Compound  Space group  Theory  Result
SrCdIn  C2/m  r2SCAN  density ρ 5.950 g/cm3; mean nearest-neighbour distance 3.097 Å; lattice constant a 11.80 Å; cell parameter along the b axis 5.028 Å; lattice parameter c 8.064 Å; β (conventional cell) 132.7 degrees
Al4NPAs2  Pm  GFN1-xTB (tight binding)  arithmetic mean of the Voigt and Reuss shear moduli 31.13 GPa; Hill-averaged Young's modulus 81.34 GPa; polycrystalline Poisson's ratio ν (Hill average) 0.306; HV (empirical estimate) 4.701 GPa; speed of sound (longitudinal, polycrystalline) 5.797 km/s; transverse acoustic velocity vT in polycrystalline form 3.062 km/s